Computed values

sarabauite (CaSb10O10S6), La on the Ca site (LaCa), in the growth that favours it most
functional: r2SCAN with HSE06 band edges
remark: further charges may be stable; The perfect crystal gains by a distortion that a defect or a carrier set off in another calculation, so it is probably unstable at 0 K, and these numbers are for the undistorted form
formation energy for EF in the middle of the band gap: -0.04 eV

CaIn2F8 in C2/m, O on the F site (OF), site 8j at 0.14 0.19 0.32, in the growth that favours it most
functional: r2SCAN with HSE06 band edges
remark: further charges may be stable
formation energy for EF in the middle of the band gap: 1.99 eV

LaAgOTe in P4/nmm, Te on O's site, in the growth that favours it most
functional: r2SCAN with HSE06 band edges
remark: further charges may be stable
formation energy for EF in the middle of the band gap: 4.01 eV

antifluorite Ca2Ge, native Ge interstitial (Ge(i)), in the growth that favours it most
functional: r2SCAN with HSE06 band edges
remark: further charges may be stable
formation energy for EF in the middle of the band gap: 1.14 eV